DFT results

Calculations on a (0 1 0) slab of monoclinic CsSnFBr2 in P2_1/m, #11 (slab thickness = 8.7 Å) with DFT (PBEsol) yield a surface energy of 0.2 J/m2.